Relaxed structures from a DFT study of a Ge dangling bond (backed by two Ge and one O) near the interface of Al2O3 on Ge(001)

They can include metastable forms and reference structures, such as a clean host or a free molecule. Learned potentials proposed many of the starting structures, and made any amorphous part.

A reaction's end (Al52Ge96H5O91, net moment 1 μB), relaxed in r2SCAN:
244
Lattice="11.3521 0 0 0 11.3521 0 0.9681 0.4424 29.8057" pbc="T T T"
O 8.522 8.75 0.081
Ge 5.018 10.578 0.411
Ge 2.062 1.958 0.52
Ge 4.398 4.233 0.479
Ge 7.479 1.429 0.676
Ge 10.594 4.885 0.723
Ge 1.076 6.546 0.807
Ge 7.461 7.447 0.827
Ge 9.878 9.711 0.872
Ge 3.358 0.324 1.889
Ge 5.979 2.941 1.914
Ge 0.299 3.042 1.911
Ge 3.08 5.746 1.951
Ge 5.83 8.806 1.967
Ge 8.851 5.86 2.097
Ge 0.243 8.478 2.07
Ge 8.776 0.073 2.181
Ge 1.757 10.131 3.213
Ge 4.468 7.265 3.325
Ge 10.284 1.565 3.379
Ge 7.341 4.418 3.364
Ge 4.638 1.604 3.495
Ge 1.761 4.315 3.458
Ge 7.334 10.012 3.53
Ge 10.188 7.24 3.617
Ge 0.364 0.146 4.77
Ge 8.804 2.986 4.778
Ge 5.936 5.865 4.774
Ge 3.085 8.694 4.757
Ge 5.984 0.14 4.906
Ge 3.164 2.956 4.901
Ge 0.317 5.755 4.865
Ge 8.771 8.66 4.967
Ge 4.562 4.44 6.249
Ge 1.701 7.254 6.229
Ge 4.52 10.063 6.237
Ge 10.254 10.119 6.245
Ge 1.734 1.531 6.279
Ge 7.421 1.575 6.266
Ge 10.219 4.372 6.251
Ge 7.344 7.212 6.297
Ge 3.141 0.114 7.689
Ge 8.842 0.168 7.689
Ge 0.284 2.964 7.669
Ge 5.982 3.004 7.662
Ge 3.132 5.848 7.661
Ge 8.806 5.797 7.671
Ge 0.279 8.658 7.662
Ge 5.933 8.663 7.679
Ge 4.566 1.559 9.085
Ge 10.24 1.576 9.118
Ge 1.709 4.409 9.078
Ge 7.408 4.39 9.092
Ge 10.211 7.233 9.098
Ge 4.531 7.252 9.095
Ge 1.705 10.061 9.074
Ge 7.386 10.08 9.081
Ge 6 0.167 10.529
Ge 3.108 2.955 10.5
Ge 8.808 2.982 10.529
Ge 5.985 5.834 10.465
Ge 11.649 5.824 10.529
Ge 3.091 8.649 10.504
Ge 8.788 8.659 10.524
Ge 11.676 11.499 10.492
Ge 4.556 4.414 11.828
Ge 10.255 4.359 11.941
Ge 7.357 7.22 11.944
Ge 4.512 10.083 11.868
Ge 10.241 10.117 11.877
Ge 1.704 1.529 11.975
Ge 7.427 1.577 11.988
Ge 1.689 7.276 11.971
Ge 5.94 3.052 13.309
Ge 3.141 5.774 13.274
Ge 8.858 5.816 13.333
Ge 5.881 8.674 13.303
Ge 11.592 2.893 13.436
Ge 11.593 8.747 13.373
Ge 3.144 11.452 13.39
Ge 8.935 11.527 13.388
Ge 7.373 10.1 14.591
Ge 4.639 1.518 14.729
Ge 7.487 4.329 14.75
Ge 1.702 4.404 14.686
Ge 4.48 7.207 14.722
Ge 10.266 7.234 14.757
Ge 1.663 10.131 14.882
Ge 10.163 1.626 15.074
Ge 6.434 0.482 15.971
Ge 6.282 6.061 15.981
Ge 8.593 8.581 16
Ge 3.066 2.847 16.055
Ge 11.613 5.737 16.161
Ge 2.796 8.344 16.17
Ge 7.874 2.483 16.422
Ge 0.6 0.437 16.571
O 7.348 7.366 16.628
O 1.621 7.063 16.817
O 1.769 1.906 17.071
O 6.359 3.102 17.386
O 3.605 9.183 17.444
O 9.092 9.503 17.375
H 5.92 11.485 17.355
O 3.569 3.559 17.62
O 5.761 5.849 17.697
O 8.63 5.022 17.778
O 8.661 2.168 18.069
H 9.364 5.547 18.135
O 11.721 10.996 18.081
O 6.477 9.199 18.245
Al 5.222 4.225 18.369
Al 0.964 6.727 18.525
Al 6.593 7.373 18.515
Al 1.836 3.136 18.564
H 8.089 4.81 18.555
Al 4.775 9.193 18.692
O 1.664 5.064 18.847
Al 7.024 2.368 19.012
O 11.408 3.022 18.982
Al 8.331 9.383 18.983
O 1.22 8.289 19.18
O 5.726 1.284 19.28
O 10.718 6.185 19.353
O 8.131 7.578 19.38
Al 11.686 9.763 19.378
Al 9.858 2.194 19.526
O 5.042 7.673 19.551
O 6.637 3.975 19.688
O 4.369 4.748 19.822
O 10.046 9.174 19.839
O 4.44 10.386 19.947
Al 11.221 4.554 20.034
O 7.7 10.665 20.06
O 2.492 2.99 20.221
Al 6.008 11.276 20.242
Al 2.712 4.907 20.346
Al 9.785 7.449 20.337
O 8.085 1.888 20.384
O 10.25 0.682 20.553
O 9.772 3.72 20.674
O 1.346 10.68 20.695
Al 5.641 4.415 21.119
O 2.968 6.553 21.094
Al 3.08 10.462 21.099
O 1.06 4.952 21.307
Al 4.531 7.487 21.251
Al 8.543 11.653 21.362
Al 8.438 3.102 21.636
Al 11.607 0.429 21.651
O 5.668 6.115 21.675
O 11.17 7.385 21.719
O 8.776 6.98 21.819
Al 2.718 2.37 21.866
Al 1.399 6.612 21.921
O 3.435 0.636 22.032
O 3.499 8.973 22.006
O 6.253 11.5 22.018
O 4.585 3.289 22.053
O 6.232 8.505 22.108
O 0.958 1.884 22.321
O 7.276 4.201 22.333
Al 7.073 6.976 22.278
O 8.841 1.649 22.594
O 8.493 10.323 22.684
Al 4.892 0.58 23.081
Al 10.044 7.099 23.055
Al 6.749 9.859 23.115
O 11.261 10.877 23.157
O 2.582 3.237 23.486
O 1.711 6.718 23.588
Al 4.304 3.449 23.799
Al 3.837 9.043 23.761
O 7.391 6.431 23.949
O 5.095 10.356 23.886
Al 0.9 2.685 24.045
Al 9.75 10.237 23.978
Al 7.114 4.575 24.094
O 10.384 5.776 24.228
O 10 8.445 24.184
O 4.827 1.82 24.32
Al 8.869 1.822 24.306
O 10.295 2.889 24.439
O 4.435 7.579 24.387
O 5.309 4.76 24.521
O 7.374 2.752 24.575
O 2.575 10 24.64
Al 1.039 10.901 24.557
Al 12.134 5.916 24.72
O 7.136 9.107 24.84
O 1.317 1.222 25.049
O 9.022 11.552 25.011
O 0.885 4.231 25.178
Al 9.934 4.398 25.395
Al 4.907 6.325 25.436
Al 7.647 7.455 25.372
O 11.214 10.058 25.591
O 8.155 4.708 25.674
Al 10.723 8.245 25.944
Al 5.17 1.463 26.062
O 12.02 6.964 26.145
O 6.574 11.722 26.192
Al 7.301 3.236 26.331
Al 6.417 9.963 26.274
O 9.048 7.625 26.414
Al 3.241 10.131 26.362
O 3.72 0.564 26.458
O 6.344 6.871 26.471
O 2.767 3.079 26.658
O 3.775 5.864 26.718
Al 8.389 11.665 26.747
Al 2.121 1.425 26.752
O 5.653 2.975 26.827
O 8.511 2.139 26.916
Al 0.917 3.828 26.955
O 10.456 4.05 27.049
O 2.757 8.493 26.964
O 4.876 9.588 26.965
O 1.693 10.959 27.229
Al 2.148 6.818 27.269
O 7.911 9.947 27.332
Al 11.262 10.562 27.44
O 11.937 2.155 27.486
Al 3.474 4.331 27.609
O 9.979 11.732 27.592
O 10.714 8.894 27.663
Al 10.142 2.268 27.766
O 1.783 5.072 27.869
Al 8.983 8.653 27.947
Al 6.399 6.815 28.277
Al 3.888 8.605 28.431
O 6.245 5.178 28.872
O 8.006 7.446 28.902
H 5.541 10.54 28.862
O 2.611 1.351 28.994
O 2.557 7.313 28.972
Al 2.138 11.03 28.996
O 5.255 7.782 29.073
H 10.976 5.057 29.157
O 11.773 10.788 29.307
O 9.613 2.603 29.431
O 3.962 3.764 29.366
O 3.3 9.908 29.458
O 7.32 0.752 29.657

A reaction's end (Al52Ge96H5O91, net moment 1 μB), relaxed in r2SCAN:
244
Lattice="11.3521 0 0 0 11.3521 0 0.9681 0.4424 29.8057" pbc="T T T"
O 8.517 8.758 0.084
Ge 5.018 10.588 0.409
Ge 2.061 1.964 0.515
Ge 4.395 4.237 0.475
Ge 7.475 1.435 0.675
Ge 10.594 4.896 0.719
Ge 1.075 6.554 0.808
Ge 7.46 7.455 0.839
Ge 9.876 9.72 0.871
Ge 3.361 0.338 1.884
Ge 5.98 2.952 1.907
Ge 0.301 3.052 1.899
Ge 3.084 5.759 1.941
Ge 5.832 8.821 1.966
Ge 8.857 5.872 2.097
Ge 0.247 8.492 2.061
Ge 8.777 0.084 2.175
Ge 1.762 10.147 3.203
Ge 4.472 7.278 3.317
Ge 10.288 1.579 3.366
Ge 1.767 4.325 3.446
Ge 7.345 4.431 3.356
Ge 4.644 1.617 3.489
Ge 7.339 10.024 3.526
Ge 10.198 7.255 3.611
Ge 3.094 8.713 4.743
Ge 0.371 0.166 4.755
Ge 8.814 3.003 4.762
Ge 0.33 5.773 4.849
Ge 5.946 5.884 4.761
Ge 5.995 0.158 4.894
Ge 3.173 2.973 4.889
Ge 8.783 8.677 4.956
Ge 7.433 1.594 6.248
Ge 10.227 4.397 6.23
Ge 4.575 4.459 6.234
Ge 1.715 7.272 6.211
Ge 4.528 10.085 6.224
Ge 10.268 10.138 6.231
Ge 1.738 1.553 6.264
Ge 7.356 7.232 6.285
Ge 0.296 3 7.643
Ge 6.001 3.027 7.638
Ge 3.15 5.873 7.639
Ge 0.297 8.674 7.636
Ge 3.149 0.141 7.667
Ge 8.856 0.192 7.666
Ge 8.824 5.821 7.653
Ge 5.953 8.692 7.656
Ge 1.721 10.076 9.049
Ge 4.578 1.59 9.056
Ge 10.252 1.612 9.083
Ge 1.726 4.441 9.056
Ge 7.432 4.408 9.07
Ge 4.556 7.278 9.069
Ge 10.232 7.262 9.08
Ge 7.402 10.111 9.065
Ge 0.34 0.183 10.428
Ge 6.015 5.861 10.424
Ge 6.012 0.204 10.495
Ge 3.133 2.992 10.465
Ge 8.822 2.998 10.513
Ge 11.674 5.857 10.508
Ge 3.131 8.682 10.471
Ge 8.819 8.699 10.497
Ge 4.587 4.452 11.796
Ge 10.222 10.233 11.842
Ge 1.735 1.541 11.908
Ge 10.289 4.376 11.915
Ge 7.389 7.246 11.901
Ge 1.722 7.325 11.941
Ge 4.545 10.114 11.85
Ge 7.417 1.606 11.974
Ge 3.224 5.848 13.241
Ge 5.951 3.093 13.289
Ge 8.861 5.81 13.287
Ge 5.938 8.703 13.254
Ge 11.649 8.889 13.258
Ge 3.156 11.48 13.347
Ge 8.94 0.286 13.411
Ge 11.651 2.883 13.362
Ge 1.886 4.29 14.579
Ge 10.22 7.426 14.553
Ge 7.411 10.117 14.58
Ge 4.664 1.523 14.693
Ge 4.555 7.283 14.72
Ge 7.505 4.335 14.759
Ge 1.673 10.208 14.883
Ge 10.338 1.851 15.262
Ge 0.596 6.077 15.548
Ge 6.386 0.424 15.977
H 10.474 3.248 16.017
Ge 6.311 6.083 15.971
Ge 8.601 8.594 16.028
Ge 3.157 2.815 16.128
Ge 2.858 8.43 16.109
Ge 7.792 2.44 16.434
Ge 0.631 0.483 16.601
O 1.683 7.083 16.632
O 7.536 7.235 16.653
O 1.821 1.942 17.139
O 11.003 5.76 17.09
H 10.665 4.878 17.3
H 5.781 11.432 17.325
O 6.348 3.14 17.384
O 9.122 9.485 17.409
O 3.561 9.184 17.489
O 3.615 3.615 17.637
O 5.805 5.866 17.701
O 8.666 2.303 18.082
O 11.691 11.026 18.094
O 6.475 9.13 18.173
Al 5.229 4.266 18.401
Al 0.722 6.595 18.426
Al 1.794 3.178 18.591
Al 6.594 7.341 18.564
Al 4.785 9.175 18.683
O 1.653 5.068 18.8
O 1.025 8.203 18.949
Al 7.013 2.405 19.021
O 11.354 3.067 19.017
Al 8.335 9.352 19.007
O 5.744 1.267 19.217
Al 11.638 9.717 19.321
O 8.116 7.564 19.424
O 10.649 6.099 19.537
Al 9.828 2.187 19.581
O 5.055 7.678 19.579
O 6.574 3.959 19.727
O 4.346 4.805 19.835
O 10.014 9.163 19.886
O 4.444 10.38 19.93
O 7.669 10.637 20.052
O 2.477 3.016 20.216
Al 11.155 4.521 20.191
Al 5.995 11.29 20.228
Al 2.681 4.966 20.313
O 8.06 1.867 20.383
Al 9.76 7.425 20.387
O 10.222 0.661 20.572
O 1.332 10.615 20.665
O 9.758 3.643 20.804
Al 5.595 4.424 21.146
O 2.931 6.606 21.077
Al 3.077 10.461 21.082
O 1.082 4.944 21.344
Al 4.515 7.497 21.27
Al 8.508 11.62 21.373
Al 11.602 0.381 21.637
Al 8.364 3.058 21.679
O 5.635 6.118 21.712
O 11.173 7.408 21.778
Al 2.701 2.384 21.858
O 8.758 6.974 21.866
O 3.426 0.639 22.007
Al 1.391 6.617 21.952
O 3.499 8.988 22.009
O 6.243 11.512 22.001
O 4.543 3.286 22.06
O 6.217 8.501 22.125
O 0.946 1.852 22.301
Al 7.05 6.97 22.308
O 7.223 4.185 22.358
O 8.763 1.604 22.618
O 8.474 10.297 22.695
Al 4.881 0.587 23.066
Al 10.031 7.1 23.088
Al 6.736 9.848 23.134
O 11.25 10.853 23.156
O 2.549 3.22 23.492
O 1.736 6.681 23.615
Al 4.268 3.445 23.811
Al 3.835 9.053 23.764
O 5.09 10.368 23.881
Al 0.874 2.664 24.038
O 7.361 6.421 23.977
Al 9.736 10.227 23.988
Al 7.085 4.566 24.119
O 10.376 5.77 24.243
O 9.974 8.44 24.216
O 4.812 1.818 24.316
Al 8.84 1.804 24.325
O 10.269 2.872 24.427
O 4.433 7.591 24.391
O 5.278 4.754 24.533
O 7.352 2.744 24.598
O 2.569 9.999 24.641
Al 1.028 10.887 24.558
Al 12.127 5.901 24.735
O 7.12 9.101 24.856
O 1.297 1.21 25.047
O 9.01 11.536 25.025
O 0.856 4.211 25.18
Al 9.925 4.382 25.397
Al 4.894 6.33 25.439
Al 7.636 7.451 25.392
O 11.209 10.05 25.599
O 8.146 4.698 25.687
Al 10.711 8.237 25.963
Al 5.163 1.46 26.059
O 12.007 6.956 26.155
O 6.565 11.718 26.201
Al 6.408 9.959 26.291
Al 7.291 3.231 26.354
O 9.036 7.619 26.437
Al 3.231 10.127 26.365
O 3.713 0.56 26.45
O 6.329 6.871 26.483
O 2.76 3.075 26.647
Al 2.114 1.42 26.746
O 3.763 5.862 26.717
O 5.638 2.97 26.837
Al 8.38 11.657 26.764
O 8.502 2.13 26.925
Al 0.908 3.817 26.957
O 2.748 8.488 26.962
O 4.865 9.586 26.974
O 10.446 4.035 27.052
O 1.69 10.955 27.23
Al 2.142 6.812 27.271
O 7.9 9.944 27.348
Al 11.26 10.56 27.445
O 11.933 2.144 27.488
Al 3.469 4.324 27.602
O 9.973 11.727 27.599
O 10.709 8.893 27.675
Al 10.138 2.261 27.771
O 1.776 5.062 27.867
Al 8.977 8.654 27.965
Al 6.394 6.816 28.287
Al 3.88 8.602 28.432
O 6.247 5.175 28.87
O 7.998 7.447 28.918
H 5.531 10.545 28.864
O 2.616 1.352 28.991
O 2.553 7.309 28.969
Al 2.137 11.033 28.997
O 5.246 7.78 29.08
H 10.973 5.073 29.153
O 11.771 10.795 29.306
O 9.614 2.607 29.433
O 3.959 3.767 29.36
O 3.292 9.905 29.459
O 7.319 0.759 29.648

A reaction's end (Al52Ge96H5O91, net moment 1 μB), relaxed in r2SCAN:
244
Lattice="11.3521 0 0 0 11.3521 0 0.9681 0.4424 29.8057" pbc="T T T"
O 8.521 8.75 0.081
Ge 5.016 10.578 0.411
Ge 2.06 1.958 0.52
Ge 4.397 4.233 0.478
Ge 7.478 1.429 0.676
Ge 10.592 4.885 0.723
Ge 1.075 6.546 0.807
Ge 7.46 7.448 0.827
Ge 9.877 9.711 0.871
Ge 3.356 0.325 1.889
Ge 5.977 2.941 1.913
Ge 0.297 3.042 1.91
Ge 3.078 5.747 1.95
Ge 5.829 8.806 1.967
Ge 8.849 5.86 2.097
Ge 0.241 8.478 2.069
Ge 8.774 0.073 2.181
Ge 1.755 10.132 3.212
Ge 4.466 7.265 3.324
Ge 10.283 1.565 3.379
Ge 7.34 4.418 3.364
Ge 4.636 1.605 3.495
Ge 1.759 4.315 3.457
Ge 7.332 10.012 3.53
Ge 10.187 7.24 3.617
Ge 0.362 0.147 4.77
Ge 8.803 2.987 4.778
Ge 5.934 5.866 4.774
Ge 3.083 8.694 4.757
Ge 5.983 0.14 4.906
Ge 3.162 2.957 4.901
Ge 0.315 5.755 4.865
Ge 8.769 8.661 4.967
Ge 4.56 4.44 6.249
Ge 1.699 7.254 6.228
Ge 4.518 10.063 6.237
Ge 10.253 10.119 6.245
Ge 1.732 1.532 6.279
Ge 7.419 1.575 6.266
Ge 10.216 4.372 6.251
Ge 7.342 7.213 6.297
Ge 3.139 0.115 7.689
Ge 8.84 0.168 7.689
Ge 0.282 2.965 7.669
Ge 5.98 3.005 7.662
Ge 3.13 5.848 7.661
Ge 8.804 5.797 7.671
Ge 0.277 8.658 7.661
Ge 5.931 8.664 7.679
Ge 4.564 1.56 9.084
Ge 10.238 1.577 9.117
Ge 1.707 4.409 9.077
Ge 7.405 4.391 9.092
Ge 10.209 7.233 9.097
Ge 4.529 7.253 9.095
Ge 1.703 10.061 9.074
Ge 7.384 10.081 9.081
Ge 5.998 0.167 10.528
Ge 3.106 2.956 10.499
Ge 8.806 2.982 10.529
Ge 5.983 5.834 10.466
Ge 11.647 5.825 10.528
Ge 3.089 8.65 10.504
Ge 8.786 8.659 10.524
Ge 11.673 11.5 10.492
Ge 4.554 4.415 11.828
Ge 10.253 4.359 11.94
Ge 7.355 7.22 11.944
Ge 4.51 10.084 11.868
Ge 10.239 10.117 11.877
Ge 1.702 1.53 11.974
Ge 7.425 1.577 11.987
Ge 1.687 7.277 11.971
Ge 5.938 3.052 13.309
Ge 3.138 5.775 13.275
Ge 8.857 5.816 13.333
Ge 5.879 8.675 13.302
Ge 11.59 2.893 13.434
Ge 11.591 8.747 13.373
Ge 3.142 11.453 13.391
Ge 8.934 11.528 13.388
Ge 7.371 10.101 14.591
Ge 4.637 1.519 14.73
Ge 7.486 4.33 14.749
Ge 1.699 4.404 14.686
Ge 4.478 7.208 14.722
Ge 10.264 7.235 14.757
Ge 1.661 10.131 14.882
Ge 10.161 1.627 15.073
Ge 6.433 0.484 15.971
Ge 6.279 6.062 15.981
Ge 8.591 8.581 16
Ge 3.064 2.848 16.055
Ge 11.612 5.738 16.161
Ge 2.795 8.345 16.17
Ge 7.873 2.484 16.422
Ge 0.598 0.438 16.571
O 7.346 7.366 16.628
O 1.622 7.063 16.817
O 1.767 1.906 17.071
O 6.357 3.103 17.386
O 3.604 9.184 17.444
O 9.091 9.502 17.375
H 5.92 11.488 17.355
O 3.566 3.56 17.621
O 5.758 5.849 17.697
O 8.626 5.026 17.784
O 8.659 2.169 18.068
H 9.36 5.551 18.145
O 11.719 10.996 18.081
O 6.476 9.199 18.244
Al 5.22 4.225 18.368
Al 0.961 6.727 18.524
Al 6.592 7.373 18.514
Al 1.835 3.136 18.564
H 8.082 4.808 18.559
Al 4.774 9.193 18.692
O 1.661 5.064 18.849
Al 7.023 2.369 19.011
O 11.406 3.022 18.981
Al 8.329 9.383 18.983
O 1.219 8.288 19.179
O 5.726 1.285 19.28
O 10.715 6.185 19.353
O 8.129 7.578 19.381
Al 11.685 9.762 19.377
Al 9.857 2.195 19.526
O 5.041 7.673 19.55
O 6.636 3.977 19.688
O 4.368 4.748 19.822
O 10.044 9.174 19.839
O 4.439 10.386 19.946
Al 11.221 4.554 20.034
O 7.698 10.665 20.06
O 2.49 2.99 20.221
Al 6.007 11.277 20.241
Al 2.711 4.907 20.347
Al 9.784 7.449 20.338
O 8.084 1.889 20.384
O 10.249 0.682 20.552
O 9.772 3.72 20.674
O 1.344 10.68 20.694
Al 5.64 4.415 21.119
O 2.967 6.553 21.094
Al 3.079 10.462 21.099
O 1.059 4.951 21.308
Al 4.529 7.487 21.25
Al 8.542 11.654 21.361
Al 8.437 3.103 21.636
Al 11.605 0.428 21.651
O 5.667 6.116 21.675
O 11.169 7.385 21.719
O 8.775 6.98 21.819
Al 2.716 2.37 21.866
Al 1.398 6.612 21.921
O 3.434 0.636 22.031
O 3.498 8.973 22.006
O 6.252 11.5 22.018
O 4.584 3.29 22.053
O 6.231 8.505 22.108
O 0.956 1.884 22.321
O 7.274 4.201 22.334
Al 7.072 6.976 22.278
O 8.84 1.649 22.594
O 8.492 10.323 22.684
Al 4.891 0.58 23.08
Al 10.043 7.099 23.055
Al 6.748 9.86 23.115
O 11.259 10.877 23.156
O 2.58 3.236 23.486
O 1.71 6.718 23.588
Al 4.303 3.449 23.799
Al 3.836 9.043 23.761
O 7.389 6.431 23.949
O 5.094 10.356 23.885
Al 0.898 2.685 24.045
Al 9.749 10.237 23.978
Al 7.113 4.575 24.095
O 10.383 5.776 24.228
O 9.999 8.444 24.184
O 4.826 1.82 24.32
Al 8.868 1.821 24.306
O 10.293 2.889 24.439
O 4.434 7.58 24.387
O 5.308 4.76 24.521
O 7.372 2.752 24.576
O 2.574 10 24.64
Al 1.038 10.9 24.557
Al 12.133 5.916 24.72
O 7.135 9.107 24.84
O 1.315 1.222 25.049
O 9.021 11.552 25.011
O 0.884 4.23 25.178
Al 9.932 4.398 25.395
Al 4.906 6.325 25.436
Al 7.646 7.455 25.372
O 11.212 10.058 25.59
O 8.154 4.708 25.674
Al 10.721 8.244 25.944
Al 5.168 1.463 26.062
O 12.018 6.964 26.145
O 6.572 11.723 26.192
Al 7.3 3.236 26.332
Al 6.415 9.963 26.274
O 9.047 7.625 26.414
Al 3.24 10.13 26.361
O 3.719 0.563 26.457
O 6.342 6.871 26.47
O 2.766 3.078 26.657
O 3.774 5.863 26.717
Al 8.388 11.666 26.747
Al 2.12 1.425 26.752
O 5.651 2.976 26.827
O 8.509 2.139 26.918
Al 0.916 3.827 26.955
O 10.455 4.049 27.049
O 2.757 8.492 26.963
O 4.875 9.588 26.966
O 1.692 10.958 27.229
Al 2.148 6.817 27.269
O 7.909 9.948 27.332
Al 11.261 10.562 27.44
O 11.936 2.154 27.486
Al 3.474 4.33 27.607
O 9.979 11.733 27.591
O 10.713 8.894 27.663
Al 10.141 2.268 27.766
O 1.783 5.071 27.869
Al 8.981 8.654 27.947
Al 6.398 6.814 28.277
Al 3.887 8.605 28.431
O 6.244 5.178 28.872
O 8.004 7.446 28.902
H 5.54 10.54 28.862
O 2.611 1.351 28.993
O 2.555 7.313 28.971
Al 2.137 11.029 28.995
O 5.253 7.781 29.073
H 10.975 5.057 29.157
O 11.772 10.788 29.307
O 9.613 2.603 29.432
O 3.961 3.763 29.365
O 3.299 9.908 29.458
O 7.319 0.751 29.657
